Q: What does r2SCAN+rVV10 give for rock salt AlN with compensating vacancies on 4.17% of the cation sites and compensating vacancies on 4.17% of the N sites (no applied stress or strain, modeled with an Al46N46 cell)?
A: The lattice constant a is 4.047 Å.

Task: estimate the CCSD(T)//ωB97X-D3(BJ) result for the gas-phase dissociative electron attachment e⁻ + InMeF2 → InF2⁻ + CH3 (remark: not checked against measurements).
Answer: thermochemical threshold energy at 0 K -0.47 eV

Task: estimate the DFT (r2SCAN) result for wurtzite AlN with Mg on 33.3% of the cation sites and V on 16.7% of the cation sites (stress-free, one quasi-random Al24Mg16V8N48 cell).
Answer: longitudinal sound speed along c at open circuit 8.49 km/s

Q: What does r2SCAN+rVV10 give for the reaction Si-H + NH3 → Si-NH2 + H2 of one molecule with one Si-H bond in hydrogenated a-SiCN containing 39 atom % H (Si36N22C28H54 supercell) (lowest located in a site search for this bond type) (remark: barely checked against measurements; the glass is a bond-switching model; probably about 0.2 eV too low, to judge by coupled cluster on molecules)?
A: The transition-state energy (relative to the free gas and the empty glass) is 0.84 eV.